{"formula": "monoclinic Ba2 H4 O1", "sg": "P2₁/m", "case": "(111) facet", "xc": "r2SCAN+rVV10", "specific surface energy [J/m^2]": 0.53}
{"formula": "trigonal BeCO₃ (beryllium carbonate)", "sg": "P3₁21", "case": "(10-12) facet", "xc": "r2SCAN+rVV10", "specific surface energy [J/m^2]": 0.88}
{"formula": "B4AsP3", "sg": "P63mc", "case": "(11-20) surface", "xc": "r2SCAN+rVV10", "specific surface energy [J/m^2]": 1.78}
{"formula": "tetragonal Al2 Co4 Na1 Te2", "sg": "P4/mmm", "case": "(001) facet, no spin", "xc": "DFT (r2SCAN)", "specific surface energy [J/m^2]": 0.16}
{"formula": "B1 scandium monoselenide", "case": "(100) facet", "xc": "DFT (r2SCAN)", "specific surface energy [J/m^2]": 0.44}
{"formula": "tetragonal Be1 O4 Si1 Zn1", "sg": "I-4", "case": "(112) facet", "xc": "DFT (r2SCAN)", "specific surface energy [J/m^2]": 1.37}
{"formula": "cubic Cu3 Nb1 Po4", "sg": "P-43m", "case": "(211) facet", "xc": "r2SCAN+rVV10", "remark": "may be polar", "specific surface energy [J/m^2]": 0.70}
{"formula": "Ti₂V₂AlC₃ MAX phase", "case": "(10-11) facet", "xc": "DFT (r2SCAN)", "specific surface energy [J/m^2]": 2.41}
{"formula": "triclinic La3 Li1 O12 Sb2 Sr1 Zn1", "sg": "P1", "case": "(01-1) facet", "xc": "DFT (r2SCAN)", "remark": "may be polar", "specific surface energy [J/m^2]": 1.35}
{"formula": "orthorhombic Ru6 Sc1 Si2 Ti3", "sg": "Immm", "case": "(011) facet", "xc": "DFT (r2SCAN)", "specific surface energy [J/m^2]": 2.72}
{"formula": "orthorhombic neodymium cobaltate", "case": "(112) facet, no spin", "xc": "DFT (r2SCAN)", "specific surface energy [J/m^2]": 1.59}
{"formula": "Ruddlesden-Popper Sr₃Fe₂O₆", "case": "(100) facet", "xc": "r2SCAN+U", "specific surface energy [J/m^2]": 0.96}
{"formula": "orthorhombic Al3 Pd1", "sg": "Cmcm", "case": "(131) facet", "xc": "DFT (PBEsol)", "specific surface energy [J/m^2]": 1.23}
{"formula": "tetragonal Ge1 Rh2 Ti1", "sg": "I4/mmm", "case": "(213) facet", "xc": "DFT (r2SCAN)", "specific surface energy [J/m^2]": 1.95}
{"formula": "monoclinic Cu1 Hf4 Li7 O12", "sg": "P2", "case": "(131) facet", "xc": "DFT (r2SCAN)", "specific surface energy [J/m^2]": 0.93}
{"formula": "orthorhombic O8 Sn3 Zr1", "sg": "Pmmm", "case": "(100) facet", "xc": "DFT (r2SCAN)", "specific surface energy [J/m^2]": 1.34}
{"formula": "cubic Gd1 H6 Li1 Rb2", "sg": "Fm-3m", "case": "(110) facet", "xc": "DFT (r2SCAN)", "specific surface energy [J/m^2]": 0.26}
{"formula": "orthorhombic Pr1 S3 Sc1", "sg": "Pnma", "case": "(101) facet", "xc": "DFT (r2SCAN)", "specific surface energy [J/m^2]": 0.77}
{"formula": "trigonal Cu14 Ga7 In6 Ir1 O28", "sg": "P-3", "case": "(11-20) facet", "xc": "DFT (r2SCAN)", "specific surface energy [J/m^2]": 0.85}
{"formula": "tetragonal TiSb₂ (titanium diantimonide)", "sg": "I4/mcm", "case": "(211) facet", "xc": "DFT (r2SCAN)", "specific surface energy [J/m^2]": 0.95}
{"formula": "tetragonal Fe4 Hf1 Si2 Zr1", "sg": "P4/mmm", "case": "(210) facet, no spin", "xc": "DFT (PBEsol)", "remark": "may be polar", "specific surface energy [J/m^2]": 2.77}
{"formula": "hexagonal Ca1 Cu1 Sb1", "sg": "P6₃/mmc", "case": "(10-13) facet", "xc": "DFT (r2SCAN)", "specific surface energy [J/m^2]": 0.82}
{"formula": "CuAu2O4", "sg": "I41/a", "case": "(100) surface", "xc": "r2SCAN+U+rVV10", "specific surface energy [J/m^2]": 1.41}
{"formula": "SrGe2", "sg": "P-3m1", "case": "(10-11) surface", "xc": "DFT (r2SCAN)", "specific surface energy [J/m^2]": 0.70}